DFT results

* Hf3Nb3C4 (space group P3m1): LDA (remark: doubtful: it includes the strain energy of another functional's geometry) formation enthalpy -0.61 eV/atom
* PbGeAs₂ (space group R3m): rev-vdW-DF2 formation enthalpy 0.14 eV/atom